{"compound": "non-crystalline ZnSnO₃", "system": "reaction Zn-O + HCl → Zn-Cl + H-O of one molecule with one Zn-O bond, for cleavage of one typical 1.93 Å bond between the Zn under attack (bound to 4 O) and the departing O (bound to 3 Zn and 1 Sn, at 110°, 119° and 126° to that bond)", "method": "PBE0-D3(BJ) on r²SCAN+rVV10 geometries", "remark": "the same calculation in r2SCAN+rVV10 missed its lab check on reaction energies; a learned potential made the glass; other bonds change too; the search is unsure in glasses with a metal; the molecule falls apart with no barrier; the attacked bond doesn't fully break; the energy may include a settling of the glass", "reaction energy (from the free gas and the empty glass, negative if favourable) [eV]": 0.13}
{"compound": "amorphous Si3N4 with 4.3 F and 4.3 NH per nm²", "system": "etch step (*N)3SiF + FNO(g) → (*N)2SiF2 + *N(NO) (FNO breaking the Si-N back bond), at the Si that starts bonded to F at 1.58, N at 1.73, N at 1.77 and N at 1.80 Å, whose 1.77 Å bond breaks, 1.16 nm² cell", "method": "r²SCAN+rVV10", "remark": "not checked against measurements; its edge-sharing tetrahedra may be unusually reactive; one patch of a glass that a learned potential made; one site of one small amorphous model; the surface is metastable, as it has a lower form", "reaction energy (from the separated reactants to the product) [eV]": -1.29}
{"compound": "rutile SnO2", "space_group": "P42/mnm", "system": "Mg on Sn's site, net spin 3 μB at charge +1 and 2 μB at charge 0", "method": "DD-r²SCAN", "remark": "the same atoms are lower as another defect; the spin is unsure; from an extrapolated curve; such barriers missed their lab check, and real ones can be far lower", "classical capture barrier from the configuration-coordinate curves (electron capture at charge +1) [eV]": 0.60, "Marcus capture barrier (electron capture at charge +1) [eV]": 0.56, "classical capture barrier from the configuration-coordinate curves (hole capture at charge 0) [eV]": 0.00, "Marcus capture barrier (hole capture at charge 0) [eV]": 0.00}
{"compound": "the gas-phase oxidative addition Pt(CH3)2(CO) + SiH2Cl2 → Pt(SiH2Cl)(CH3)2Cl(CO)", "method": "CCSD(T)//ωB97X-D3(BJ)", "remark": "the same calculation in ωB97M-V missed its lab check on activation energies; its basis overbinds saddles with such heavy atoms, so the barrier is probably too low", "activation enthalpy at 298 K (from separated reactants, singlet path) [kJ/mol]": -21.3}
{"compound": "layered hexagonal AlN co-doped with 8.33 cat% Mg and 8.33 cat% Hf, held flat", "system": "film constrained in plane to the (0001) net of the wurtzite phase, equibiaxial strain +2%, alloy modeled by one Al₄₀Mg₄Hf₄N₄₈ SQS", "method": "HSE06 on r²SCAN+rVV10 geometries", "remark": "not checked against measurements", "highest filled level relative to the wurtzite film's (aligned at the anions) [eV]": 0.93, "lowest empty level relative to the wurtzite film's (aligned at the anions) [eV]": 0.20}
{"compound": "gas-phase dissociative ionization e⁻ + SiH2(NMe2)2 → SiH2(NMe2) + NMe2⁺ (rearranged) + 2 e⁻", "method": "PBE0-D3(BJ)//ωB97X-D3(BJ)", "remark": "not checked against measurements", "thermochemical threshold energy at 0 K [eV]": 9.63}
{"compound": "Bi_5 cluster on Ru(0001) fully covered with H occupying the fcc hollow sites", "system": "most stable configuration found, no reaction with the surface", "method": "RPBE", "remark": "the same calculation in r2SCAN+rVV10 missed its lab check; includes the adatoms' reaction with the surface's H; a larger cell may hold a lower, longer shape", "binding energy per atom against isolated adatoms (positive if bound) [eV]": -0.34, "energy to detach one atom as an isolated adatom [eV]": -0.96}
{"compound": "gaseous Ru(C4H6)(CO)2", "system": "name: (butadiene)dicarbonylruthenium", "method": "binary-encounter-Bethe (BEB) theory on G0W0 levels//ωB97X-D3(BJ)", "remark": "not checked against measurements", "total electron-impact ionization cross section at 70 eV [Å²]": 23.1, "total electron-impact ionization cross section at 100 eV [Å²]": 22.7, "total electron-impact ionization cross section at 200 eV [Å²]": 18.4, "total electron-impact ionization cross section at 500 eV [Å²]": 11.0, "total electron-impact ionization cross section at 1000 eV [Å²]": 6.75}